Calculated properties

Task: estimate the HSE06 result for Sc₂Au₂Sn (P4/mbm) (relaxed using the r2SCAN functional).
Answer: ρλ along the a axis at constant λ 46.6 ×10⁻¹⁶ Ω m², ρλ along the c axis at constant λ 8.69 ×10⁻¹⁶ Ω m² and ρλ (constant λ, from direction-averaged σ) 19.0 ×10⁻¹⁶ Ω m²

Task: estimate the RPBE result for the jump of one solute Mg atom into a neighboring Ru vacancy in Ru (P63/mmc) (2.64 Å jump with fractional vector 0.33, 0.67, 0.5) (remark: not checked against measurements).
Answer: migration energy E_m 0.66 eV

Task: estimate the HSE06 ΔSCF on r2SCAN+rVV10 geometries result for a Br atom (bonded to Br, and to N of the surface; accepting an H bond from N) of intact adsorbed Br2 on β-Si₃N₄(0001) surface with 6.0 NH₂ and 6.0 NH groups per nm² (adsorbed at a surface density of 0.67 × 10¹⁴ per cm²) (remark: its lab check passed, but had no case like this; less sure, as electrons probably drifted into a level that the hole pulls down).
Answer: Br 3d5/2 core-level binding energy (CLBE, from the surface's pre-adsorption vacuum level, aligned to one measured peak) 73.99 eV

Q: What does r2SCAN give for an O atom (bonded to 2 In and 1 Zn; 3.21 Å from the defect) at an O vacancy (charge 0; the missing O was bonded to 3 In; nearest metals In at 1.8 Å, In at 1.9 Å, In at 2.7 Å, Zn at 3.0 Å and Zn at 3.3 Å) in amorphous In-Zn mixed oxide with a molar In-to-Zn ratio of 1:1 (remark: such values missed their lab check; a learned potential made the glass)?
A: The ¹⁷O quadrupolar coupling constant C_Q is 3.79 MHz and the electric field gradient asymmetry parameter is 0.81.

Task: estimate the PBEsol on HSE06 geometries result for the model's 3 Hf atoms bonded to five O in the amorphous HfO2 in a stack of (001)Si/HfO₂ structure (remark: atoms' shifts narrowly missed their lab check; one small model of the interface; the frozen core made Hf's shifts 21% too large in test molecules).
Answer: ⟨ΔE_B⟩ of Hf 4f (initial state, zero at the mean line inside the amorphous HfO₂) 0.07 eV, lowest initial-state shift ΔE_B of the Hf 4f level relative to its mean in the interior of the amorphous HfO₂ -0.48 eV and highest Hf 4f core-level BE shift excluding final-state effects, referenced to the mean line inside the amorphous HfO₂ 0.37 eV

Task: estimate the HISS result for a Ge dangling bond with two Ge back bonds and one O back bond near the Ge(001)/Al₂O₃ interface after F addition (interface 2 (lower Ge(001) face in contact with Al₂O₃), 0.2 Å into the Ge) (remark: one site in one model; the site was built around H, so may be tight; a lower structure may be missing; not checked against measurements).
Answer: E_b(F) at constant q = 0 (vs. free F atom, E_b > 0 means bound) 4.31 eV, binding energy referenced to a single F atom in vacuum (p-type limit with E_F at the Ge VBM, positive for exothermic binding) 3.81 eV, binding energy E_b with respect to a free F atom (E_F at Ge mid-gap, E_b > 0 if bound) 4.27 eV and energy required to remove F as a free atom with E_F at the bottom of the Ge conduction band 3.81 eV

Q: What does transition-state theory on PBEsol with r2SCAN+rVV10's prefactor give for a lone Pt ad-atom on W(110) (remark: the same calculation in r2SCAN+rVV10 missed its lab check on barriers)?
A: The adatom hop rate per path along the easy diffusion direction at 25 °C is 12 s⁻¹, the adatom hop rate per path along the easy diffusion direction at 100 °C is 1700 s⁻¹, the adatom hop rate per path along the easy diffusion direction at 250 °C is 510000 s⁻¹ and the adatom hop rate per path along the easy diffusion direction at 400 °C is 1.2e+07 s⁻¹.

Task: estimate the r2SCAN+rVV10 result for Fe-doped monoclinic ZrO₂ (P21/c) with Fe on 12.5% of cation sites and charge-compensating vacancies on 3.12% of O sites (0 GPa, Zr₂₈Fe₄O₆₂ quasirandom supercell, single configuration).
Answer: effective coordination of Fe atoms 5.3, average bond length of Fe 2.020 Å, effective coordination of Zr atoms 6.6, average bond length of Zr 2.134 Å, effective coordination of O atoms 3.4 and average bond length of O 2.120 Å

Task: estimate the ωB97X-D3(BJ) result for gaseous Mo(iPr)Cl5⁺ (doublet, rearranged, cation of: pentachloro(isopropyl)molybdenum).
Answer: Hirshfeld charge on Mo 0.69 e, minimum Hirshfeld charge on a single Cl atom -0.02 e, Hirshfeld charge of the most positive chlorine atom 0.06 e, spin population (Hirshfeld) of the molybdenum atom 0.77, lowest Hirshfeld spin population on a single Cl atom 0.01 and highest Hirshfeld-partitioned spin population at a single Cl center 0.09

Q: What does HSE06 (relaxed in HSE06) give for O interstitial in 1:2:1 (In:Ga:Zn) amorphous In-Ga-Zn oxide (site that forms a peroxide in charge state 0, with one O bonded to Ga at 1.91 and 2.11 Å and the other to Ga at 1.95 Å and Zn at 2.03 Å) (remark: a learned potential made the glass; not checked against measurements, and a related check on crystals missed; one site in one model; includes a lasting rearrangement of the glass)?
A: The (0/-) charge transition level below the CBM is 0.40 eV, the (-/2-) charge transition level below the CBM is 1.48 eV, the (0/2-) charge transition level above the VBM is 1.80 eV, the (0/-) charge transition level above the VBM is 2.33 eV and the (-/2-) charge transition level above the VBM is 1.26 eV.

Task: estimate the scalar-relativistic PBE0 result for the Ga–Ta pair (neutral atoms, isolated) (collision treated classically, repulsive wall only, lowest state found, as a function of relative translational energy) (remark: not checked against measurements).
Answer: momentum-transport cross section for collisions at 100 eV 4.48 Å², momentum-transport cross section for collisions at 300 eV 2.86 Å², momentum-transport cross section for collisions at 1000 eV 1.63 Å² and momentum-transport cross section for collisions at 3000 eV 0.918 Å²

Q: What does scalar-relativistic r2SCAN give for the Ru–Ba pair (neutral atoms, isolated) (lowest of the calculated electronic states)?
A: The HOMO eigenvalue at an interatomic distance of 0.8 Å is -2.15 eV, the HOMO eigenvalue at an interatomic distance of 0.9 Å is -2.19 eV, the HOMO eigenvalue at an interatomic distance of 1 Å is -3.22 eV, the HOMO eigenvalue at an interatomic distance of 1.1 Å is -4.12 eV, the HOMO eigenvalue at an interatomic distance of 1.2 Å is -5.51 eV and the HOMO eigenvalue at an interatomic distance of 1.3 Å is -5.73 eV.